{"compound": "α-Al2O3 with a hydroxylated (1-102) facet carrying terminal OH at 4.1 nm⁻² and bridged OH at 4.1 nm⁻²", "system": "Si atom (in ClH2Si; bonded to 2 H and Cl, and to O of the surface) of reacted SiH2Cl2 (split into ClH2Si (on O) and Cl (on Al)), at a coverage of 0.82/nm²", "method": "r2SCAN on r2SCAN+rVV10 geometries", "remark": "other products may be lower", "ground-state q_Bader(Si) [e]": 2.84, "Si Bader charge (core-hole state, incl. hole charge) [e]": 2.25, "extra electrons in the adsorbate's Bader volumes with the core hole relative to the ground state (overestimate of charge transfer)": 0.26}
{"compound": "uncovered (111) face of copper", "system": "Si atom (bonded to N and 3 C) of intact adsorbed SiMe3(NH2), at a coverage of 1.14/nm²", "method": "r2SCAN on r2SCAN+rVV10 geometries", "ground-state q_Bader(Si) [e]": 2.85}
{"compound": "uncovered (111) face of platinum", "system": "Si atom (in Cl3Si; bonded to 3 Cl, and to Pt of the surface) of the adsorbed product of the step SiCl4 → SiCl3* + Cl*, at a coverage of 0.94/nm²", "method": "r2SCAN on r2SCAN+rVV10 geometries", "remark": "the program warned about the relaxation's electronic state; the product may have lower forms", "ground-state q_Bader(Si) [e]": 2.67, "Si Bader charge (core-hole state, incl. hole charge) [e]": 1.74, "extra electrons in the adsorbate's Bader volumes with the core hole relative to the ground state (overestimate of charge transfer)": 1.21}
{"compound": "4H-silicon carbide", "system": "chlorine-on-carbon substitution, 4H polytype, charge +1, on the C site with 4 Si at 1.88 to 1.90 Å, atom: Si with 3 C at 1.84 to 1.85 Å and 3 Si at 2.48 to 2.50 Å, 2.6 Å from the defect", "method": "r2SCAN meta-GGA", "remark": "the ground state's spin is unsure", "Si Bader charge q (ground state) [e]": 1.96, "Δq_Bader(Si) relative to the pristine bulk [e]": -0.78}
{"compound": "pristine β-Si3N4(0001)", "system": "surface Si atom (bonded to 3 N, and to C of the adsorbate; 0.2 Å below the adsorbate-free surface's top heavy atom; Si-N 1.61 to 1.79 Å, Si-adsorbate C 1.95 Å) beside reacted hexafluorobutadiene (split into C2F3 (on N and Si), C2F2 (on N and Si) and F (on Si)), at a coverage of 0.67/nm²", "method": "r2SCAN on r2SCAN+rVV10 geometries", "remark": "the surface is metastable, as it has a lower form; other products may be lower", "ground-state q_Bader(Si) [e]": 2.99, "Si Bader charge (core-hole state, incl. hole charge) [e]": 2.74}
{"compound": "silylated SiO2 (α-cristobalite, (101) face) with 2.4 –OSi(CH₃)₃ and 2.4 residual OH per nm²", "system": "surface Si atom (bonded to O and 2 C, and to O of the adsorbate; 1.4 Å below the adsorbate-free surface's top heavy atom) beside reacted SO2 (turned into CH3O2S (with CH3 from the slab, on Si)), at a coverage of 0.61/nm²", "method": "r2SCAN on r2SCAN+rVV10 geometries", "remark": "one of several forms of this termination; other products may be lower", "ground-state q_Bader(Si) [e]": 2.99, "Si Bader charge (core-hole state, incl. hole charge) [e]": 2.53}
{"compound": "monoclinic hafnia", "system": "silicon-on-hafnium substitution paired with a titanium-on-hafnium substitution, charge 0, atom: Si with 4 O at 1.65 to 1.72 Å, part of the defect", "method": "r2SCAN meta-GGA", "Si Bader charge q (ground state) [e]": 3.16}
{"compound": "bare TiN(100)", "system": "Si atom (bonded to 3 O and C, and to N of the surface) of intact adsorbed Si(nPr)(OMe)3, coverage 0.56 per nm²", "method": "r2SCAN on r2SCAN+rVV10 geometries", "remark": "the hole is probably overscreened in this small cell", "Si Bader charge (core-hole state, incl. hole charge) [e]": 2.69, "extra electrons in the adsorbate's Bader volumes with the core hole relative to the ground state (overestimate of charge transfer)": 0.67}